{"compound": "trigonal ordered HgGa0.5Al0.5O2", "space_group": "P-3m1", "method": "GGA-PBEsol", "calculated density [g/cm3]": 9.266, "average nearest-neighbor distance [angstrom]": 2.062, "lattice constant a [angstrom]": 2.951, "cell parameter along the c axis [angstrom]": 13.35, "average Hg-site bond length (2 nearest neighbors) [angstrom]": 2.360}
{"compound": "Cs2AgInCl6 double perovskite", "space_group": "Fm-3m", "system": "+4.5% biaxial strain in the (001) plane, other dimensions held", "method": "GGA-PBE", "hole eff. mass (directional harmonic avg.) [m₀]": 1.023, "E(ε) − E(0) [meV per atom]": 12.78, "mean in-plane normal stress in the tension-positive convention [GPa]": 1.028}
{"compound": "tetragonal intermetallic FeRu", "space_group": "P4/mmm", "system": "uniaxial strain ∥ [100]: -0.5%", "method": "GGA-PBEsol", "remark": "doubtful", "calculated band gap [eV]": 0.00}
{"compound": "cinnabar-type HgSe", "system": "cell parameters taken from HgS", "method": "HSE", "calculated minimum direct energy gap [eV]": 1.093, "observed": "unstrained HgSe (F-43m): band gap = 0.0 eV (zero-gap material)"}
{"compound": "In2GaAl3As6", "space_group": "Cm", "system": "-1% biaxial strain in the (010) plane", "method": "GGA-PBE", "longest Ga–neighbour distance in the first coordination sphere [angstrom]": 2.508, "strain component in the direction normal to (010) [%]": 0.620}
{"compound": "trigonal BC2V", "space_group": "P3m1", "method": "GGA-PBEsol", "ΔHf [eV/atom]": 0.46}
{"compound": "cubic ordered Mg0.75Zn0.25O", "space_group": "Pm-3m", "system": "uniaxial strain ∥ [110]: +1%", "method": "GLLB-SC", "calculated band gap [eV]": 4.00}
{"compound": "cubic intermetallic Fe2CoNi", "space_group": "Fm-3m", "method": "EAM (force field)", "lowest zone-center optical phonon frequency (negative if imaginary) [cm⁻¹]": 214.0}